formula	symmetry	case	method	surface energy per unit area [J/m²]
anatase HfO2	I41/amd	(001) surface, 7.9 Å film	MACE-MPA-0 (machine-learned potential)	1.24